Simulation summary

a-GaZnO (Ga:Zn = 2:1), Ga atom (bonded to 4 O at 1.86 to 1.90 Å), sample 8, generated by quenching, no defect introduced / HSE06 on r2SCAN geometries (remark: such values missed their lab check; a learned potential made the glass) / C_Q (e²qQ/h) of ⁷¹Ga 18.7 MHz
amorphous Ga-Zn oxide (Ga:Zn = 5:1), Ga atom (bonded to 5 O at 1.86 to 2.14 Å), defect-free, quenched sample 7 / DFT (r2SCAN) (remark: such values missed their lab check; a learned potential made the glass) / C_Q (e²qQ/h) of ⁷¹Ga 22.6 MHz / electric field gradient asymmetry parameter 0.33